Simulation summary

Calculations on gaseous Cu(acac)(thf)⁺ (doublet, cation of: (acetylacetonato)(tetrahydrofuran)copper) with ωB97X-D3(BJ) yield a net Hirshfeld charge on the Cu atom of 0.72 e, a Hirshfeld charge of the acetylacetonate ligand of -0.04 e, a net Hirshfeld charge of the tetrahydrofuran ligand of 0.32 e, a Hirshfeld spin on Cu of 0.65, a sum of Hirshfeld atomic spin populations over the acac ligand of 0.31 and a Hirshfeld spin population on the tetrahydrofuran ligand of 0.04.